r2SCAN meta-GGA run on Ba2BiAsO6 (space group Fm-3m) finished: shear sound speed (polycrystalline) = 3.086 km/s, Debye temperature from elastic wave velocities = 420.1 K
HSE06 hybrid DFT run on Hf2Si (space group P-62m) finished: shear sound speed (polycrystalline) = 2.911 km/s, Debye temperature from elastic wave velocities = 359.9 K
MACE-MPA-0+D3(BJ) (machine-learned potential) run on CdHgZn2Te4 (space group Amm2, orthorhombic), 46% unlike-species pairs, Cm ordering finished: shear sound speed (polycrystalline) = 1.552 km/s, Debye temperature from elastic wave velocities = 164.1 K
DFT (PBEsol) run on InMnGe (space group P4/nmm) finished: shear sound speed (polycrystalline) = 2.513 km/s, Debye temperature from elastic wave velocities = 324.7 K
DFT (PBEsol) run on GdSc2ZnN (space group P4/mmm, tetragonal) finished: shear sound speed (polycrystalline) = 3.304 km/s, Debye temperature from elastic wave velocities = 414.5 K
r2SCAN meta-GGA run on V2CrIr9 (space group P4/mmm) finished: shear sound speed (polycrystalline) = 3.461 km/s, Debye temperature from elastic wave velocities = 475.2 K
PET-OMAD-S (machine-learned potential) run on In2AlGaS4 (space group P1, triclinic) finished: shear sound speed (polycrystalline) = 1.823 km/s, Debye temperature from elastic wave velocities = 211.6 K
r2SCAN meta-GGA run on TiCu2Al (space group P4/mmm, tetragonal) finished: shear sound speed (polycrystalline) = 3.449 km/s, Debye temperature from elastic wave velocities = 479.8 K
r2SCAN meta-GGA run on In3Al2Sb4As (space group Imm2, orthorhombic) finished: shear sound speed (polycrystalline) = 2.310 km/s, Debye temperature from elastic wave velocities = 242.8 K
DFT (PBEsol) run on Ca2MgTe3 (space group Immm) finished: shear sound speed (polycrystalline) = 2.374 km/s, Debye temperature from elastic wave velocities = 254.0 K
MEAM (force field) run on TiNiAl4 (space group P-1, triclinic) finished: shear sound speed (polycrystalline) = 3.347 km/s, Debye temperature from elastic wave velocities = 450.5 K
DFT (PBEsol) run on ReCoGe (space group P-62m, hexagonal) finished: shear sound speed (polycrystalline) = 2.900 km/s, Debye temperature from elastic wave velocities = 413.7 K
r2SCAN meta-GGA run on CaMnF6 (space group P312, trigonal) finished: shear sound speed (polycrystalline) = 2.505 km/s, Debye temperature from elastic wave velocities = 350.1 K
SevenNet-l3i5 (machine-learned potential) run on Ba2Cu2Cd2Te5 (space group P1, triclinic), 59% unlike-species pairs, P1 ordering finished: shear sound speed (polycrystalline) = 1.356 km/s, Debye temperature from elastic wave velocities = 141.8 K
r2SCAN meta-GGA run on BeCdHgS3 (space group Cm, monoclinic) finished: shear sound speed (polycrystalline) = 2.156 km/s, Debye temperature from elastic wave velocities = 259.8 K
r2SCAN meta-GGA run on InAlB2P4 (space group I-42m, tetragonal) finished: shear sound speed (polycrystalline) = 4.507 km/s, Debye temperature from elastic wave velocities = 580.6 K
DFT (PBEsol) run on Al5P2As3 (space group I-4m2, tetragonal) finished: shear sound speed (polycrystalline) = 3.618 km/s, Debye temperature from elastic wave velocities = 428.6 K
WC run on InGa2Al3P6 (space group P3m1, trigonal) finished: shear sound speed (polycrystalline) = 3.566 km/s, Debye temperature from elastic wave velocities = 426.9 K
r2SCAN meta-GGA run on CrPt2Ga (space group P4/mmm, tetragonal) finished: shear sound speed (polycrystalline) = 2.421 km/s, Debye temperature from elastic wave velocities = 328.5 K
SevenNet-l3i5 (machine-learned potential) run on ZrRuFeSn (space group P-43m) finished: shear sound speed (polycrystalline) = 1.862 km/s, Debye temperature from elastic wave velocities = 247.2 K
DFT (PBEsol) run on sodium metaantimonite (space group C2/c, monoclinic) finished: shear sound speed (polycrystalline) = 2.190 km/s, Debye temperature from elastic wave velocities = 293.2 K
DFT (PBEsol) run on VFeNi4 (space group Cmmm), on the lattice of VFePd4 (remark: doubtful) finished: shear sound speed (polycrystalline) = 2.431 km/s, Debye temperature from elastic wave velocities = 330.2 K
PET-OMat-S (machine-learned potential) run on BeCu2SnSe4 (space group Aem2, orthorhombic) finished: shear sound speed (polycrystalline) = 2.043 km/s, Debye temperature from elastic wave velocities = 242.2 K
r2SCAN meta-GGA run on Mn4CuC2As (space group P-6m2) finished: shear sound speed (polycrystalline) = 3.073 km/s, Debye temperature from elastic wave velocities = 455.6 K
DFT (PBEsol) run on Sr2NiO3Br (space group P4/nmm, tetragonal) finished: shear sound speed (polycrystalline) = 2.257 km/s, Debye temperature from elastic wave velocities = 293.4 K
PET-OMat-S (machine-learned potential) run on Ti3VC2P2 (space group P-3m1) finished: shear sound speed (polycrystalline) = 5.206 km/s, Debye temperature from elastic wave velocities = 744.9 K
r2SCAN meta-GGA run on Co4Cu3 (space group I4/mmm, tetragonal) finished: shear sound speed (polycrystalline) = 2.921 km/s, Debye temperature from elastic wave velocities = 435.2 K
DFT (PBEsol) run on MoFe2Ni5 (space group I4/mmm) (remark: doubtful) finished: shear sound speed (polycrystalline) = 3.308 km/s, Debye temperature from elastic wave velocities = 492.9 K
SevenNet-l3i5 (machine-learned potential) run on BaCuO6I (space group P-31c) finished: shear sound speed (polycrystalline) = 2.588 km/s, Debye temperature from elastic wave velocities = 346.8 K
MACE-MPA-0 (machine-learned potential) run on HfPt6Ag (space group Cmmm, orthorhombic), Cmmm-ordered finished: shear sound speed (polycrystalline) = 1.994 km/s, Debye temperature from elastic wave velocities = 263.0 K
DFT (PBEsol) run on Ta2FeCu (space group P4/mmm, tetragonal), using the Hf2FeCu cell parameters finished: shear sound speed (polycrystalline) = 1.574 km/s, Debye temperature from elastic wave velocities = 212.0 K
SevenNet-l3i5 (machine-learned potential) run on Cd2Ge2PBi2As (space group P1), P1 order with 50% unlike pairs finished: shear sound speed (polycrystalline) = 1.147 km/s, Debye temperature from elastic wave velocities = 124.4 K